Computed values

Q: What does r²SCAN on r²SCAN+rVV10 geometries give for a surface O atom (bonded to 2 H and Hf; donating an H bond to O; 0.2 Å above the adsorbate-free surface's top heavy atom) beside intact adsorbed Cr(CO)6 on (-111)-oriented monoclinic HfO2 after surface hydroxylation (2.3 × 10¹⁴ terminal and 2.3 × 10¹⁴ bridging OH groups/cm²) (areal coverage of 0.76 per square nanometer) (remark: a bond of the surface opens)?
A: The ground-state partial charge on O from Bader analysis is -1.31 e and the Bader charge on O in the core-hole state, including the charge of the hole is -0.88 e.

Task: estimate the r²SCAN result for a defect pair of aluminum-site germanium and aluminum-site zinc in alpha-Al2O3 (charge 0, atom: O with 2 Al at 1.84 to 1.86 Å, 1 Ge at 1.91 Å and 1 Zn at 2.26 Å, 1.9 Å from the defect).
Answer: ground-state q_Bader(O) -1.52 e and change in O Bader charge relative to the perfect crystal 0.16 e